Simulation summary

## rhombohedral PbS3Sn (R3m), In_{Pb}, with 14.3% indium and +0.8% equibiaxial strain parallel to (0001) in the ordered crystal's frame
LDA results
average DOS within approximately ±0.4 eV of the Fermi level: 0.217 states/eV per atom

## orthorhombic Ge3Sn (Fmm2), Ga_{Sn}, sublattice concentration 1/8
r²SCAN results
average DOS within approximately ±0.4 eV of the Fermi level: 0.112 states/eV per atom

## trigonal CRuTiV (P-3m1), neutral Vac_{C} (next to 6 V), supercell of 32 atoms
LDA results
average DOS within approximately ±0.4 eV of the Fermi level: 0.766 states/eV per atom

## rhombohedral AgCo4Pd3 (R-3m)
PBE results
average DOS within approximately ±0.4 eV of the Fermi level: 1.151 states/eV per atom
spin polarization near the Fermi level: -73.65 %
largest local magnetic moment (spin contribution): 1.877 μ_B

## triclinic Ge3Si5Sn6 (P1)
PBE results
average DOS within approximately ±0.4 eV of the Fermi level: 0.110 states/eV per atom

## hexagonal BiPd (P6_3/mmc), Sb_{Bi}, doped with 25% antimony
SCAN results
average DOS within approximately ±0.4 eV of the Fermi level: 0.461 states/eV per atom

## tetragonal HfN4Ti2Zr (I-4m2), neutral V_{N} (next to 2 Hf, 3 Ti and 1 Zr), supercell of 32 atoms
r²SCAN results
average DOS within approximately ±0.4 eV of the Fermi level: 0.412 states/eV per atom

## Hf2NbTi2C5 (Imm2)
r²SCAN results
average DOS within approximately ±0.4 eV of the Fermi level: 0.195 states/eV per atom

## tetragonal CoFe (P4/mmm), with -3.6% equibiaxial strain applied parallel to (001)
PBEsol results
average DOS within approximately ±0.4 eV of the Fermi level: 0.819 states/eV per atom
spin polarization near the Fermi level: -55.51 %
largest local magnetic moment (spin contribution): 2.639 μ_B
expt.: unstrained CoFe (Pm-3m): ordered moment = 2.9 μB (for Fe, ordered alloy, neutron diffraction and magnetometer)

## AlRe3 (Fm-3m)
PBEsol results
average DOS within approximately ±0.4 eV of the Fermi level: 0.696 states/eV per atom

## orthorhombic ReS2TaTe2 (Imm2), neutral V_{S} (next to 2 Re and 1 Ta), supercell of 24 atoms
r²SCAN results
average DOS within approximately ±0.4 eV of the Fermi level: 0.504 states/eV per atom

## trigonal MoS3TaTe (P3m1), vanadium dopant on a tantalum site, sublattice concentration 1/4
PBEsol results
average DOS within approximately ±0.4 eV of the Fermi level: 0.396 states/eV per atom
spin polarization near the Fermi level: -6.06 %
total magnetization of the cell: 0.863 μ_B
largest local magnetic moment (spin contribution): 0.567 μ_B

## monoclinic As2Ga2HfTi (C2)
r²SCAN results
average DOS within approximately ±0.4 eV of the Fermi level: 0.301 states/eV per atom

## trigonal vanadium disilicide (P3_112), neutral Vac_{Si}, supercell of 27 atoms
r²SCAN results
average DOS within approximately ±0.4 eV of the Fermi level: 0.455 states/eV per atom

## tetragonal C3HfNbTa (I4mm), W_{Nb}, sublattice concentration 1/5
PBE results
average DOS within approximately ±0.4 eV of the Fermi level: 0.329 states/eV per atom

## orthorhombic CoNi2Si6 (Immm)
TPSS results
average DOS within approximately ±0.4 eV of the Fermi level: 0.167 states/eV per atom

## monoclinic HfSi4Ti (P2/c)
PBE results
average DOS within approximately ±0.4 eV of the Fermi level: 0.333 states/eV per atom

## rhombohedral GaSb2Sc (R-3m), Zn_{Ga}, doped with 25% zinc
PW91 results
average DOS within approximately ±0.4 eV of the Fermi level: 0.656 states/eV per atom

## Ti2VFe3 (P-3m1)
LDA results
remark: doubtful
average DOS within approximately ±0.4 eV of the Fermi level: 0.809 states/eV per atom
spin polarization near the Fermi level: 22.78 %

## hexagonal N3NbTa2 (P-6), neutral V_{Nb}, supercell of 36 atoms
r²SCAN results
average DOS within approximately ±0.4 eV of the Fermi level: 0.189 states/eV per atom

## Ti2SSe3 (P3m1), W substituting for Ti (next to 6 Se), 1 in 8
PBE+D3(BJ) results
average DOS within approximately ±0.4 eV of the Fermi level: 0.517 states/eV per atom

## tetragonal GeSiW (I4mm), Al_{Si}, sublattice concentration 1/9
r²SCAN results
average DOS within approximately ±0.4 eV of the Fermi level: 0.190 states/eV per atom

## Fe2CoZn (P4/mmm), Cr substituting for Fe, 25% Cr
PBEsol results
average DOS within approximately ±0.4 eV of the Fermi level: 1.142 states/eV per atom
spin polarization near the Fermi level: 5.49 %
total magnetization of the cell: 10.18 μ_B
largest local magnetic moment (spin contribution): 2.427 μ_B

## rhombohedral CHf2N (R-3m)
r²SCAN results
average DOS within approximately ±0.4 eV of the Fermi level: 0.204 states/eV per atom

## 1T-TiTe2 (P-3m1), Bi substituting for Te, under -1.6% of biaxial strain in the (0001) plane, 25% Bi
LDA results
average DOS within approximately ±0.4 eV of the Fermi level: 0.573 states/eV per atom

## B2 LaZn, Cu_{Zn}, sublattice concentration 1/16
PBEsol results
average DOS within approximately ±0.4 eV of the Fermi level: 0.930 states/eV per atom

## cubic molybdenum (Im-3m), W_{Mo}, sublattice concentration 1/32
PBEsol results
average DOS within approximately ±0.4 eV of the Fermi level: 0.665 states/eV per atom

## monoclinic AuGa2InSb4 (Pm)
PBE results
average DOS within approximately ±0.4 eV of the Fermi level: 0.372 states/eV per atom

## Re7B3 (P63mc), S substituting for B, 16.7% S
rev-vdW-DF2 results
average DOS within approximately ±0.4 eV of the Fermi level: 0.575 states/eV per atom

## trigonal GaIn2S3Se (P3m1), Cd_{In} (6-fold site), sublattice concentration 1/8
rev-vdW-DF2 results
average DOS within approximately ±0.4 eV of the Fermi level: 0.328 states/eV per atom

## A15 GaMo3 (Pm-3n), neutral V_{Ga}, supercell of 32 atoms
PBE results
average DOS within approximately ±0.4 eV of the Fermi level: 0.492 states/eV per atom

## rock-salt vanadium monocarbide, N_{C}, sublattice concentration 1/16
PBEsol results
average DOS within approximately ±0.4 eV of the Fermi level: 0.536 states/eV per atom